{"compound": "Ta2N", "space_group": "P-3m1", "system": "free-standing 0.7 nm thick (01-11) film, 9 atomic layers, both faces Ta-terminated and cut 0.18 Å above the next N layer", "method": "r2SCAN", "remark": "this method missed its lab check on elements' work functions", "electron work function [eV]": 3.77}
{"compound": "silver", "space_group": "Fm-3m", "system": "free-standing (111) slab, 0.71 nm thick,, 3 atomic layers, with 6.9 N atoms/nm² adsorbed in an ordered layer on the top face", "method": "PBEsol on rescaled r2SCAN geometries", "remark": "this method missed its lab check on elements' work functions", "work function Φ averaged over both faces [eV]": 5.33}
{"compound": "S-adsorbed TiN(100) (θ = 5.6 S/nm², initially adsorbate-free surface)", "system": "0.71 nm² cell", "method": "r2SCAN+rVV10", "remark": "a rebuilt layer, which a real surface needn't reach", "φ [eV]": 5.95, "work function change relative to the unmodified surface [eV]": 3.15}
{"compound": "initially unpassivated gold (111) surface with fluorine adsorbed to an areal density of 13.7 atoms/nm²", "system": "0.87 nm² cell", "method": "rev-vdW-DF2//r2SCAN+rVV10", "remark": "a rebuilt layer, which a real surface needn't reach; r2SCAN+rVV10 missed its lab check on level shifts", "φ [eV]": 7.31, "work function change relative to the unmodified surface [eV]": 1.87}
{"compound": "initially bare Ru(10-10), after adsorbing 4.4 S per nm²", "system": "0.92 nm² cell", "method": "r2SCAN+rVV10", "remark": "r2SCAN+rVV10's magnetism here may be an artefact; this method missed its lab check on level shifts", "φ [eV]": 4.86, "work function change relative to the unmodified surface [eV]": 0.00}
{"compound": "Pt2Al3", "space_group": "P-3m1", "system": "free-standing wire, 0.44 nm across and running along [0001],, 5 atoms per repeat, as Al3Pt2", "method": "RPBE on rescaled r2SCAN geometries", "remark": "this method missed its lab check on elements' work functions", "electron work function [eV]": 4.29}
{"compound": "tungsten", "space_group": "Im-3m", "system": "free-standing (110) slab, 1.12 nm thick,, 5 atomic layers, with 7 O atoms/nm² adsorbed in an ordered layer on the top face", "method": "r2SCAN", "remark": "this method missed its lab check on elements' work functions", "work function Φ averaged over both faces [eV]": 4.99}
{"compound": "titanium disilicide", "space_group": "Fddd", "system": "free-standing (010) slab, 3.09 nm thick,, with a the shortest axis and c the longest, 45 atomic layers, both faces Si-terminated and cut 0.72 Å above the next Ti layer", "method": "r2SCAN", "remark": "this method missed its lab check on elements' work functions", "electron work function [eV]": 4.53}
{"compound": "niobium arsenide", "space_group": "I4_1md", "system": "free-standing wire, 1.65 nm across and running along [100],, 42 atoms per repeat, as Nb21As21", "method": "PBEsol on rescaled r2SCAN geometries", "remark": "this method missed its lab check on elements' work functions; partly reconstructed from the ideal cut", "electron work function [eV]": 4.07}
{"compound": "an adlayer of NH2 on Al-terminated NiAl(100)", "system": "1.0 nm² cell", "method": "rev-vdW-DF2", "remark": "at best metastable in rev-vdW-DF2; a forced packing, past saturation", "work function at a coverage of 14.1 per nm² [eV]": 2.50, "mean Bader charge per adsorbate at 14.1 per nm² [e]": -0.85}
{"compound": "tungsten carbide", "space_group": "P-6m2", "system": "free-standing (11-20) slab, 3.06 nm thick,, 21 atomic layers", "method": "RPBE on rescaled r2SCAN geometries", "remark": "this method missed its lab check on elements' work functions", "electron work function [eV]": 4.49}
{"compound": "tantalum disilicide", "space_group": "P6_222", "system": "free-standing (0001) slab, 0.66 nm thick,, 3 atomic layers", "method": "r2SCAN", "remark": "this method missed its lab check on elements' work functions", "electron work function [eV]": 4.21}